adsorbed Ni(CH₂CHCH₂)₂ on Al-terminated Ni₂Al₃(101̄1) was studied in detailed balance with unit sticking on optB88-vdW//rev-vdW-DF2 (remark: the same calculation in rev-vdW-DF2 missed its lab check on binding energies; some starts fell apart, so it may be short-lived), where its log10 of the desorption rate constant in s⁻¹ (200 °C) equals -19.7, its log10 of the desorption rate constant in s⁻¹ (300 °C) equals -13.3 and its log10 of the desorption rate constant in s⁻¹ (400 °C) equals -8.9.